Calculated properties

crystal & symmetry & theory & remark & hole mass (harmonic mean over directions) [m_e] \\
\hline
RbBeCl3 & Cmc21 & PBEsol+D3(BJ) & - & 1.956 \\
K$_{3}$Ta$_{2}$AsO$_{9}$ & P$\bar{3}$m1 & MVS & doubtful & 1.359 \\
K$_{2}$Li$_{4}$BiSb & Pmm2 & PBEsol+D3(BJ) & doubtful: it relaxed to a cell whose proportions differ from the given one's by over 8% & 0.264 \\
B3AlP2Sb2 & P3m1 & DFT-r2SCAN & doubtful: the gap is so narrow that the bands may be inverted & 0.303 \\